DFT results

Calculations on the Ag-In-Sn compound AgInSn5 (space group P4/mmm) with GGA-PBEsol (remark: without LO-TO splitting) yield a maximum zone-center phonon frequency (no LO-TO splitting) of 126 cm⁻¹.